DFT results

tetragonal ScFeCo2C (space group P4/mmm) by PBEsol+DMFT -> largest local d moment surviving at long times in the paramagnet 0.507 μB, maximum instantaneous local moment of a d shell 1.762 μB